Computed values

orthorhombic NbVO₄ in Pbcn, Mg_V defect, substitution level 1/8 by PBEsol -> density of states within about 0.4 eV of the Fermi level 0.344 states/eV per atom, spin polarisation near the Fermi level 72.20 %, net spin moment of the cell 12.98 μB, largest spin moment on one atom 1.320 μB
CsHgBiF6 in P312, (11-20) surface, 6.2 Å film by LDA -> ionization energy 7.14 eV
orthorhombic Mo₄Nb₃Ta in Pmmm, neutral Mo_Nb defect (site 1 of 2), 32-atom simulation cell by r2SCAN+rVV10 -> density of states within about 0.4 eV of the Fermi level 0.643 states/eV per atom
tetragonal ZnRh₄Hf₅ in P4/mmm, (110) slab, 9.3 Å thick film by r²SCAN -> surface energy 1.65 J/m2
tetragonal Ga₅MoSc₂ in I4mm by SG4 -> calculated band gap 0.00 eV
SrCaZnP2 in Cmc21, (100) surface, 8.2 Å film by HSE06 -> surface energy 1.02 J/m2
hexagonal Sn₂In₃PtY₃ in P6̄2m, (101̄0) slab, 19.5 Å thick film by HSE06 -> work function 3.44 eV
Sc6PtBi2 in P31m, neutral Bi vacancy, 27-atom cell by r²SCAN -> mean outward shift of the defect site's first shell of neighbours 0.026 Å, largest shift of a host atom 0.238 Å
chalcopyrite CuBS₂, Ti_Cu defect, substitution level 1/10 by vdW-DF-C09 -> net spin moment of the cell 2.926 μB, largest spin moment on one atom 1.775 μB
orthorhombic CuYO₃ in Pnma, Hf_Y defect, substitution level 1/8 by DD-RSH-CAM (remark: doubtful) -> calculated widest gap near the Fermi level 1.882 eV
KH3Cu2S2O10 in C2/m, Au substituting for Cu, 1 in 4 by r2SCAN+D3(BJ) -> largest spin moment on one atom 0.723 μB
MoIr2 in Pnma, (100) surface, 4.8 Å film by GAM -> work function 4.75 eV